crystal, space group, case, theory, remark, isotropic ²⁹Si hyperfine coupling a [MHz], axial ²⁹Si hyperfine coupling b (A∥ = a + 2b) [MHz]
diamond cubic silicon, -, "platinum–oxygen defect pair (Pt_Si–O_i), charge +1, spin 1/2, about Cs symmetry, nucleus: Si with 4 Si at 2.35 to 2.37 Å, 6.03 Å from the atom with the most spin, mean of 2 alike", HSE06, probably depends on the cell's size; the isotropic part lacks core polarization, -7.67, -2.80
alpha-quartz SiO2, P3221, "Mg on Si's site next to N on O's site, charge +2, spin 1/2, about C1 symmetry, nucleus: Si with 4 O at 1.60 to 1.69 Å, 2.65 Å from the atom with the most spin", DD-PBE0 on HSE06 geometries, the isotropic part lacks core polarization, -73.6, -5.84
sinoite (disilicon dinitride oxide), -, "nitrogen on the oxygen site (N_O), charge +1, spin 1, about Cs symmetry, nucleus: Si with 1 O at 1.62 Å and 3 N at 1.71 to 1.74 Å, 4.17 Å from the atom with the most spin, mean of 2 alike", DD-PBE0 on HSE06 geometries, "HSE06, which gave the structure, may spread the hole too far; the isotropic part lacks core polarization", -2.05, -0.36
beta-Si3N4, P63/m, "Si on N's site next to interstitial H, charge -1, spin 1/2, on the N site with 3 Si at a mean 1.74 Å, about C1 symmetry, nucleus: Si with 3 N at 1.71 to 1.79 Å and 1 Si at 2.14 Å, 2.14 Å from the atom with the most spin", r2SCAN on HSE06 geometries, this charge is never the stable one; the isotropic part lacks core polarization, 25.6, -2.60
4H-silicon carbide, -, "boron–oxygen defect pair (B_Si–O_C), 4H polytype, charge 0, spin 1/2, on the hexagonal site of C and the quasi-cubic site of Si, about Cs symmetry, nucleus: Si with 1 O at 1.85 Å and 3 C at 1.85 to 1.86 Å, 3.6 Å from the atom with the most spin, mean of 2 alike", r2SCAN on HSE06 geometries, "rough, as it's sensitive to the k-mesh; the isotropic part lacks core polarization", -22.5, -3.72
zinc-blende Si0.5Ge0.5, "F-43m, no. 216", "vacancy–hydrogen defect pair (V_Si–H_i), an ordered alloy, charge 0, spin 1/2, about Cs symmetry, nucleus: Si with 4 Ge at 2.40 to 2.41 Å, 2.4 Å from the atom with the most spin, mean of 2 alike", HSE06, the isotropic part lacks core polarization, -6.92, -4.05